Computed values

| Crystal | Case | Theory | Remark | Result |
|---|---|---|---|---|
| monoclinic gallium oxide | germanium-vacancy pair (Ge(Ga)–V(Ga)), charge 0, spin 1, on the Ga site with 4 O at a mean 1.84 Å and the Ga site with 4 O at a mean 1.84 Å, about C2h symmetry, nucleus: O with 4 Ga at 1.88 to 2.10 Å, 2.74 Å from the atom with the most spin, mean of 4 alike | r2SCAN on HSE06 geometries | in a test radical the isotropic part was over 25% off the all-electron value | isotropic ¹⁷O hyperfine constant A_iso -2.67 MHz; oxygen-17 anisotropic hyperfine constant b, defined by A∥ = a + 2b -2.94 MHz |
| gas-phase reaction TiEt(NMe2)3 → Ti(NMe2)3 + Et | - | a collision-limit estimate on r2SCAN-D4//PBE0-D3(BJ) | not checked against measurements | log₁₀ of the upper-bound high-pressure-limit rate coefficient in s⁻¹ at 200 °C -7.1; log₁₀ of the upper-bound high-pressure-limit rate coefficient in s⁻¹ at 300 °C -2.5; log₁₀ of the upper-bound high-pressure-limit rate coefficient in s⁻¹ at 400 °C 0.8 |
| wurtzite GaN containing 16.7 at.% indium relative to total cations | relaxed lattice parameters and positions (zero stress), one Ga40In8N48 SQS, no configurational averaging | PBEsol | not checked against measurements | low-frequency dielectric constant for E ⊥ c, clamped cell 10.78; c-axis static dielectric constant, strain-clamped 11.96 |
| cubic diamond (carbon) | boron–vacancy pair (B(C)–V(C)), charge -1, spin 1, about C3v symmetry, nucleus: B with 3 C at 1.57 Å, part of the defect, 2.58 Å from the atom with the most spin | HSE06 | in a test radical the isotropic part was over 25% off the all-electron value | smallest-magnitude principal value of the ¹¹B hyperfine tensor -9.92 MHz; ¹¹B principal hyperfine component A_2 (intermediate in magnitude) -9.92 MHz; ¹¹B principal hyperfine component A_zz (largest in magnitude) -15.9 MHz; core-polarization correction to the ¹¹B Fermi-contact hyperfine coupling 3.75 MHz |
| gas-phase ion-pair formation e⁻ + InMe(nBu) → InMe⁻ + nBu⁺ (rearranged) + e⁻ | - | CCSD(T)//ωB97X-D3(BJ) | not checked against measurements | thermochemical threshold at 0 K 7.87 eV |
| bare Ru(0001) against SiOCH (modelled by methylated amorphous SiO2 with 2.8 Si-CH3 and 1.4 OH per nm²) | initial uptake of (1-ethyl-1,4-cyclohexadiene)(ethylbenzene)ruthenium after the inhibitor 3-hexyne (100 Pa; a full layer wherever it stays), partial pressure of the precursor: 10 Pa | transition-state theory on optB88-vdW//r2SCAN+rVV10 (no better than guessing on published processes) | r2SCAN+rVV10 missed its lab check on sticking probabilities; first steps on ideal surfaces, not a film's selectivity; one patch of a glass that a learned potential made; the limits are for a further step that takes 1 s or no time; the slab may have a lower form; this approach missed its lab check on selectivity; uptake on Ru(0001) is rough; uptake on SiOCH may be too low | lower estimate of log10 of the relative uptake rate, Ru(0001) vs. SiOCH, at T = 150 °C -80.0; lower estimate of log10 of the relative uptake rate, Ru(0001) vs. SiOCH, at T = 250 °C -64.3; lower estimate of log10 of the relative uptake rate, Ru(0001) vs. SiOCH, at T = 350 °C -53.6; upper limit of log10 of the uptake rate on Ru(0001) over that on SiOCH at 150 °C -78.0; upper limit of log10 of the uptake rate on Ru(0001) over that on SiOCH at 250 °C -60.1; upper limit of log10 of the uptake rate on Ru(0001) over that on SiOCH at 350 °C -48.8 |
| amorphous SiO2 with 4.1 OH per nm² | dichlorobis(cyclopentadienyl)hafnium adsorbed on a full inhibitor layer of bis(dimethylamino)dimethylsilane (bound by SiMe2(NMe2)2 + H* → SiC4H12N* + C2H7N; 2.1 per nm²), 1.45 nm² cell | transition-state theory on rev-vdW-DF2//r2SCAN+rVV10 | not checked against measurements; one patch of a glass that a learned potential made; the slab has a lower form; with estimated vibrations | molecular desorption activation energy from the local Arrhenius slope at 250 °C 0.70 eV; log10 k_des (k_des in s⁻¹) for desorption of the intact molecule at 150 °C 9.3; log10 k_des (k_des in s⁻¹) for desorption of the intact molecule at 250 °C 10.9; log10 k_des (k_des in s⁻¹) for desorption of the intact molecule at 350 °C 12.0 |
| thermal ALD of Rh on Rh(111) from Rh(EtCp)(CO)2, then O2, then H2 | doses: 10 Pa for 2 s then 100 Pa for 10 s then 100 Pa for 10 s, with 5 s purges | a mean-field microkinetic model on r2SCAN+rVV10//rev-vdW-DF2 (worse than guessing on published processes) | this model missed its lab check; the model has no sink for the precursor's carbon, so any that stays limits growth; no sign that the precursor is stable; the slab's lower magnetic state isn't used | upper bound of the ALD temperature window, 50–400 °C scan 400 °C |
| gas-phase reaction SbCl3(PMe3) → SbCl3 + PMe3 | - | a collision-limit estimate on CCSD(T)//PBE0-D3(BJ) | not checked against measurements; at the collision or kT/h limit | log₁₀ of the upper-bound high-pressure-limit rate coefficient in s⁻¹ at 300 °C 13.1; log₁₀ of the upper-bound high-pressure-limit rate coefficient in s⁻¹ at 400 °C 13.1 |
| aqueous oxidation of the Ge-H bond of GeH(GeH3)2-H (a cluster model of germanium) by H2O2 with H3O⁺ | 1 mol dm⁻³ preassociated etchant, 3 further water molecules treated explicitly, oxidation in one elementary step | PBE0-D3(BJ)/SMD//B3LYP-D4 | this method missed its lab check | relative Gibbs energy of the pre-reactive complex (25 °C, separated reactants as zero) 16.8 kJ mol⁻¹; Gibbs energy of the transition state relative to the separated reactants (Ge-O forms, H-O forms, Ge-H breaks, O-O breaks and H transfer, 25 °C) 99.7 kJ/mol; Gibbs free energy of the product complex relative to the separated reactants at 25 °C -354.4 kJ mol⁻¹ |
| gaseous GaH2(OtBu)⁻ | doublet, anion of: (tert-butoxo)dihydridogallium | ωB97X-D3(BJ) | - | charge on the Ga atom from Hirshfeld population analysis (HPA) -0.07 e; Hirshfeld charge on each terminal H atom bonded to the central Ga -0.21 e; Hirshfeld charge q(OtBu) -0.51 e; spin population (Hirshfeld) of the gallium atom 0.77; min ρ_spin(terminal H on central Ga, Hirshfeld) 0.06; maximum Hirshfeld spin population on a single terminal H atom bonded to the central Ga 0.07 |
| surface reaction AlH2Cl* → AlHCl* + H* on the Al-terminated γ-TiAl(110) surface | - | harmonic transition-state theory on r2SCAN+rVV10//rev-vdW-DF2 | the same calculation in rev-vdW-DF2 missed its lab check on barriers; a bond is so stretched that an adsorbate may be little more than its pieces; the slab's lower magnetic state isn't used | base-10 logarithm of the forward reaction rate constant in s⁻¹ at 200 °C 11.5; base-10 logarithm of the forward reaction rate constant in s⁻¹ at 300 °C 11.7; base-10 logarithm of the forward reaction rate constant in s⁻¹ at 400 °C 11.9 |